First-principles data

| Compound | Symmetry | Case | Functional | Remark | Surface energy [J/m2] |
|---|---|---|---|---|---|
| PbCaF4 (010) | P21/m, #11 | 7.5-Å-thick slab | PBE | doubtful: it includes the strain energy of another functional's geometry | 0.3 |
| NiCoSi4 (11-20) | R-3m, #166 | 5.7-Å-thick slab | LDA | - | 2.0 |
| HfO2 (100) | P42/nmc, #137 | 10.8-Å-thick slab | r2SCAN | - | 1.3 |
| GaSr3N3 (0001) | P63/m, #176 | 8.1-Å-thick slab | PET-OMat-S (machine-learned potential) | - | 0.5 |